Simulation summary

According to r2SCAN meta-GGA, Sc$_2$CO in R-3m has a net spin moment of 0.0 μB/atom.
According to r2SCAN+rVV10, InP$_4$O$_{11}$ in P-1 has a net spin moment of 0.0 μB/atom.
According to HSE06 hybrid DFT, Ga$_2$Te$_3$ in Cc has a net spin moment of 0.0 μB/atom.
At the r2SCANh level, Sn$_8$PtSr$_7$O$_{24}$ in P4/mmm shows a net spin moment of 0.0 μB/atom.
At the r2SCAN meta-GGA level, VTiGe in P4/nmm (remark: the magnetic order is undecided) shows a net spin moment of 0.0 μB/atom.
According to r2SCAN meta-GGA, Ho$_{14}$Si$_4$As$_{13}$ in P-3m1 (remark: 4f moments left out) has a net spin moment of 0.0 μB/atom.
According to r2SCAN meta-GGA, Rh$_7$AsP$_3$ in R3m has a net spin moment of 0.0 μB/atom.
According to r2SCAN+U, MnCuO$_3$ in P-1 has a net spin moment of 0.4 μB/atom.
At the r2SCAN meta-GGA level, ZrAsN in Cmcm shows a net spin moment of 0.0 μB/atom.
At the r2SCAN meta-GGA level, Ag4GaTa3O12 in R-3 shows a net spin moment of 0.1 μB/atom.
According to r2SCAN meta-GGA, Ti7MoN8 in P4/mmm has a net spin moment of 0.0 μB/atom.
At the r2SCAN meta-GGA level, SnScO$_2$ in R-3m shows a net spin moment of 0.0 μB/atom.